Calculated properties

With DFT (LDA), we obtain for CaCdCu4O6 (space group Pmm2) ((100) plane strained biaxially by -3%) a density of states within about 0.4 eV of the Fermi energy of 0.291 states/eV per atom. Calculations on ZrSn2Se4Te2 (space group P3m1) with TM yield a density of states within about 0.2 eV of the Fermi energy of 0.165 states/eV per atom. With DFT-PBEsol, we obtain for Ta2PtAl3 (space group P3m1) a calculated band gap of 0.0 eV. Calculations on ordered Sc0.5In0.25Al0.25N (space group P3m1) with TASK yield a hole effective mass (harmonic mean over directions) of 0.675 m_e. Calculations on kesterite-type Cu2ZnSnS4 ((001) plane strained biaxially by -2.4%) with DFT (r2SCAN) yield a ΔE vs. the undeformed cell of 6.414 meV per atom and an average in-plane stress (tensile positive) of -2.211 GPa. With rVV10, we obtain for HfNb2S6 (space group P-31m) an elastic stiffness constant C33 of 52.73 GPa, an elastic stiffness constant C44 of 13.83 GPa and a Poisson's ratio (Hill) of 0.236. Calculations on YRh3Al2 (space group P6/mmm) (in the YCu3Al2 lattice) with hybrid DFT (HSE06) yield a calculated band gap of 0.0 eV. Calculations on K2GaF5 (space group P4/mmm) with DFT (r2SCAN) yield a static ε_r of 6. Calculations on CrAl3 (space group I4/mmm) with hybrid DFT (HSE06) (remark: not the ground state) yield a density of states within about 0.2 eV of the Fermi energy of 0.289 states/eV per atom, a spin polarization ratio near the Fermi energy of -27.39 % and a maximum local spin moment of 3.262 Bohr magnetons. Calculations on TaNb3AsBi3 (space group Pmm2) (+2.4% axial strain in the [010] direction) with DFT (r2SCAN) yield an average volume per atom of 22 A^3/atom. Calculations on Pd5Li (space group Cmmm) with r2SCAN+rVV10 yield an average volume per atom of 14 A^3/atom. With hybrid DFT (HSE06), we obtain for NbP2 (space group C2/m) (remark: without LO-TO splitting) a highest optical phonon frequency at Γ of 462 cm-1.